First-principles data

WReS4 (#187), under 4.5 GPa pressure by PW91 → net magnetization 0.0 Bohr magnetons per atom
Mn3S2Te (#156) by DFT-HSE06 (remark: not the ground state) → net magnetization 2.5 Bohr magnetons per atom